DFT results

HgPbSSe [P3m1]
functional: PBEsol
remark: without LO-TO splitting
highest zone-center phonon frequency: 282 cm⁻¹